Calculated properties

Task: estimate the DFT (r2SCAN) result for La7Sb (space group Fm-3m).
Answer: antimony 5p occupation number per atom 3.6 and mean energy of the filled antimony 5p states measured from the Fermi level -2.55 eV

Q: What does DFT (r2SCAN) give for NbTeO5 (space group P1)?
A: The niobium 4d occupation number per atom is 2.5, the occupied Nb 4d band centre relative to the VBM is -4.07 eV, the tellurium 5s occupation number per atom is 1.0, the occupied Te 5s band centre relative to the VBM is -8.66 eV, the tellurium 5p occupation number per atom is 1.5 and the occupied Te 5p band centre relative to the VBM is -5.44 eV.

Q: What does r2SCAN+rVV10 give for LiLaIn2Br6 (space group P21/c)?
A: The lanthanum 5d occupation number per atom is 1.6, the lanthanum 4f occupation number per atom is 0.2, the occupied La 4f band centre relative to the VBM is -1.83 eV, the indium 5s occupation number per atom is 1.9, the occupied In 5s band centre relative to the VBM is -2.12 eV and the indium 5p occupation number per atom is 0.8.

Q: What does DFT (r2SCAN) give for Sc$_{4}$BiP$_{2}$ (space group Cmcm)?
A: The phosphorus 3p occupation number per atom is 4.1 and the mean energy of the filled phosphorus 3p states measured from the Fermi level is -3.43 eV.

Task: estimate the DFT (r2SCAN) result for Sc3Ru2Rh (space group P4/mmm).
Answer: scandium 3d occupation number per atom 1.8, mean energy of the filled scandium 3d states measured from the Fermi level -1.96 eV, ruthenium 4d occupation number per atom 7.6, mean energy of the filled ruthenium 4d states measured from the Fermi level -1.70 eV, rhodium 4d occupation number per atom 8.4 and mean energy of the filled rhodium 4d states measured from the Fermi level -2.41 eV

Task: estimate the r2SCAN+U result for Co$_{7}$Sb$_{2}$O$_{12}$ (space group C2).
Answer: oxygen 2p occupation number per atom 5.2 and occupied O 2p band centre relative to the VBM -4.25 eV

Q: What does r2SCAN+U give for NaCr(CO$_{3}$)(SO$_{4}$) (space group P2$_{1}$)?
A: The chromium 3d occupation number per atom is 4.1, the occupied Cr 3d band centre relative to the VBM is -1.99 eV, the carbon 2p occupation number per atom is 1.4, the occupied C 2p band centre relative to the VBM is -5.54 eV, the sulfur 3p occupation number per atom is 1.2 and the occupied S 3p band centre relative to the VBM is -7.34 eV.

Task: estimate the DFT (r2SCAN) result for Y$_{5}$Ni$_{2}$Ge (space group I4/mcm).
Answer: germanium 4p occupation number per atom 3.3 and mean energy of the filled germanium 4p states measured from the Fermi level -2.14 eV

Task: estimate the DFT (r2SCAN) result for YSc2MgPd4 (space group R-3m).
Answer: yttrium 4d occupation number per atom 2.1, mean energy of the filled yttrium 4d states measured from the Fermi level -2.68 eV, scandium 3d occupation number per atom 1.7, mean energy of the filled scandium 3d states measured from the Fermi level -2.34 eV, palladium 4d occupation number per atom 9.4 and mean energy of the filled palladium 4d states measured from the Fermi level -3.51 eV

Q: What does DFT (r2SCAN) give for Ba3Au3Ga2 (space group Cmcm)?
A: The gallium 4p occupation number per atom is 2.7 and the mean energy of the filled gallium 4p states measured from the Fermi level is -2.38 eV.

Q: What does r2SCAN+rVV10 give for Na$_{2}$LaInCl$_{6}$ (space group R3)?
A: The chlorine 3p occupation number per atom is 5.5 and the occupied Cl 3p band centre relative to the VBM is -2.45 eV.

Task: estimate the DFT (r2SCAN) result for LaAuZnP$_{2}$ (space group P3m1).
Answer: lanthanum 5d occupation number per atom 2.1, lanthanum 4f occupation number per atom 0.2, occupied La 4f band centre relative to the VBM -2.40 eV, gold 5d occupation number per atom 9.6, occupied Au 5d band centre relative to the VBM -5.35 eV and zinc 3d occupation number per atom 10

Task: estimate the DFT (r2SCAN) result for LaNi$_{5}$Sn (space group P6$_{3}$/mmc).
Answer: lanthanum 5d occupation number per atom 2.6, mean energy of the filled lanthanum 5d states measured from the Fermi level -2.98 eV, lanthanum 4f occupation number per atom 0.3, mean energy of the filled lanthanum 4f states measured from the Fermi level -1.78 eV, nickel 3d occupation number per atom 8.9 and mean energy of the filled nickel 3d states measured from the Fermi level -1.84 eV

Q: What does r2SCAN+rVV10 give for C10H10K2O8S2 (space group P21/c)?
A: The oxygen 2p occupation number per atom is 4.9, the occupied O 2p band centre relative to the VBM is -3.54 eV, the sulfur 3p occupation number per atom is 1.5 and the occupied S 3p band centre relative to the VBM is -7.00 eV.

Q: What does r2SCAN+U give for CaZn$_{3}$V$_{4}$O$_{12}$ (space group P$\bar{1}$)?
A: The zinc 3d occupation number per atom is 9.9, the occupied Zn 3d band centre relative to the VBM is -6.09 eV, the vanadium 3d occupation number per atom is 2.9, the occupied V 3d band centre relative to the VBM is -3.84 eV, the oxygen 2p occupation number per atom is 5.1 and the occupied O 2p band centre relative to the VBM is -4.15 eV.

Q: What does DFT (r2SCAN) give for Au6AlGe (space group I4/mmm)?
A: The gold 5d occupation number per atom is 9.7, the mean energy of the filled gold 5d states measured from the Fermi level is -4.63 eV, the aluminum 3p occupation number per atom is 2.3, the mean energy of the filled aluminum 3p states measured from the Fermi level is -4.45 eV, the germanium 4s occupation number per atom is 1.8 and the mean energy of the filled germanium 4s states measured from the Fermi level is -7.76 eV.

Q: What does DFT (r2SCAN) give for Y3MgIr8 (space group R3m)?
A: The yttrium 4d occupation number per atom is 2.2, the mean energy of the filled yttrium 4d states measured from the Fermi level is -3.02 eV, the iridium 5d occupation number per atom is 8.0 and the mean energy of the filled iridium 5d states measured from the Fermi level is -3.06 eV.

Q: What does DFT (r2SCAN) give for Zr$_{2}$N (space group I4$_{1}$/amd)?
A: The zirconium 4d occupation number per atom is 2.8, the mean energy of the filled zirconium 4d states measured from the Fermi level is -2.22 eV, the nitrogen 2p occupation number per atom is 4.1 and the mean energy of the filled nitrogen 2p states measured from the Fermi level is -4.97 eV.

Q: What does r2SCAN+rVV10 give for C12H10Br3N3O2 (space group P-1)?
A: The nitrogen 2p occupation number per atom is 3.3, the occupied N 2p band centre relative to the VBM is -6.54 eV, the bromine 4p occupation number per atom is 5.2 and the occupied Br 4p band centre relative to the VBM is -2.54 eV.

Q: What does DFT (r2SCAN) give for KNaAmTaO$_{5}$ (space group P4/nmm)?
A: The tantalum 5d occupation number per atom is 2.5, the occupied Ta 5d band centre relative to the VBM is -5.25 eV, the oxygen 2p occupation number per atom is 4.9 and the occupied O 2p band centre relative to the VBM is -3.96 eV.

Q: What does DFT (r2SCAN) give for TiVWIr (space group F-43m)?
A: The titanium 3d occupation number per atom is 2.9, the mean energy of the filled titanium 3d states measured from the Fermi level is -2.61 eV, the vanadium 3d occupation number per atom is 3.8, the mean energy of the filled vanadium 3d states measured from the Fermi level is -2.45 eV, the tungsten 5d occupation number per atom is 5.2 and the mean energy of the filled tungsten 5d states measured from the Fermi level is -2.36 eV.

Q: What does DFT (r2SCAN) give for Ti3IrAl2C (space group Fd-3m)?
A: The carbon 2p occupation number per atom is 3.4 and the mean energy of the filled carbon 2p states measured from the Fermi level is -3.23 eV.

Q: What does DFT (r2SCAN) give for Lu$_{3}$SbO$_{7}$ (space group P$\bar{1}$)?
A: The antimony 5p occupation number per atom is 1.1, the occupied Sb 5p band centre relative to the VBM is -4.91 eV, the oxygen 2p occupation number per atom is 5.0 and the occupied O 2p band centre relative to the VBM is -2.43 eV.

Task: estimate the r2SCAN+U result for CaCr(CO3)2 (space group P-1).
Answer: chromium 3d occupation number per atom 4.4, occupied Cr 3d band centre relative to the VBM -1.68 eV, carbon 2p occupation number per atom 1.4, occupied C 2p band centre relative to the VBM -8.53 eV, oxygen 2p occupation number per atom 4.8 and occupied O 2p band centre relative to the VBM -5.73 eV